Computed values

- InGaZnO4 (R3m) containing 3.1×10²¹ cm⁻³ of Sb_Zn defects (25% of Zn sites), crystal with Ga and Zn in separate layers, neutral periodic doping, lattice not relaxed after doping (undoped r2SCAN), site symmetry 1, without SOC: TASK on r2SCAN geometries (remark: not checked against measurements; the host is distorted throughout the cell; another form is close in energy, and other methods may prefer it; its carriers are neither clearly free nor bound; the valence band edge is ill-defined) doping-induced shift of the lowest VBM-derived level -0.479 eV, spectral weight in the lowest-energy level arising from valence band edge splitting 12 %, doping shift ΔEv of the second-lowest-energy component of the split VB edge -0.089 eV, weight of the second-lowest split VBM level in the spectral function 13 %, ΔE on doping of the third-lowest level into which the VB edge splits 0.530 eV, spectral weight of level 3 (third-lowest in energy) of the split valence band edge 9 %
- GaN, complex formed by a boron substitutional on gallium and a phosphorus substitutional on nitrogen, charge +1, spin 1/2, about Cs symmetry, nucleus: B with 3 N at 1.57 to 1.58 Å and 1 P at 2.15 Å, part of the defect, 2.15 Å from the atom with the most spin: HSE06 (remark: this charge is never the stable one; in a test radical the isotropic part was over 25% off the all-electron value) isotropic ¹¹B hyperfine coupling constant -22.8 MHz, axial part b of the boron-11 hyperfine tensor (where A∥ = a + 2b) 4.73 MHz
- B substituting for Si close to the interface of SiO2 with the polar 4H-SiC surfaces, in 4H-SiC, 1.5 Å from C-face SiO2/4H-SiC(000-1) interface 2, site coordinated by 4 C: HISS (remark: one site in one model; shallow levels aren't counted) stable charge state in the p-type limit (EF at the top of the 4H-SiC valence band) 1 e, stable charge state at the CBM of 4H-SiC -1 e
- OH⁻-mediated Si–O bond scission in aqueous SiF3-OSn(OH)3 (a molecular model of tin silicate), with 3 extra explicit water molecules and 1 M etchant, via an associative route: LC-ωPBE-D3(BJ)/SMD//B3LYP-D4 (remark: this method missed its lab check; the change with temperature is unreliable; the metal has fewer neighbors than in many solids, so may react far more easily than its film; the metal may hold too few waters; forms with a further bridge, which can be much lower, were left out) log₁₀(k_TST/s⁻¹) per bond (80 °C, [etchant] = 1 M) 8.3
- C (Fd-3m), substitutional molybdenum atom, charge 0, spin 1, about Td symmetry, nucleus: Mo with 12 C at 1.86 to 2.59 Å, part of the defect and with the most spin: DD-PBE0 on HSE06 geometries (remark: transition-metal guests' couplings missed their lab check; the orbital term is left out, and may be large) isotropic hyperfine coupling constant a_iso of ⁹⁵Mo 45.3 MHz, anisotropic ⁹⁵Mo hyperfine constant b (A∥ = a + 2b) 0.00 MHz
- BaTiO3/BaSnO3 superlattice (perovskite structure, (001) orientation), alternating 3 and 1 cation planes, zero stress: r2SCAN+rVV10 (remark: not checked against measurements) energy with respect to 0.75 BaTiO3 + 0.25 BaSnO3 in their perovskite phases 6.1 meV per formula unit
- β-Si3N4(0001) with 6.0 NH2 and 6.0 NH per nm², reaction Al-N-H* + Ti(NMe2)4 → Al-N-Ti(NMe2)3* + HNMe2 (next cycle's ligand exchange; following N-H* + AlMe3 → N-AlMe2* + CH4 and then N-AlMe2* + NH3 → N-AlMe(NH2)* + CH4 and then N-AlMe(NH2)* + NH3 → N-Al(NH2)2* + CH4; the grafted Al is bonded to one N and two NH2 of the surface), 1.50 nm² cell: RPBE//r2SCAN+rVV10 (remark: not checked against measurements) binding energy of the reactant to the surface (negative if bound) 0.97 eV, ΔE from infinitely separated reactants to infinitely separated products 0.59 eV, pre-desorption reaction energy E_rxn (vs. separated reactants) 1.02 eV, volatile by-product desorption energy -0.43 eV
- AlN, complex formed by a hafnium substitutional on aluminum and a hafnium substitutional on aluminum, charge 0, spin 1, about Cs symmetry, nucleus: Hf with 5 N at 2.05 to 2.90 Å, part of the defect and with the most spin, mean of 2 alike: PBEsol on HSE06 geometries (remark: the ground state is unsure) net unpaired spin inside the atomic Voronoi polyhedron 0.516 electrons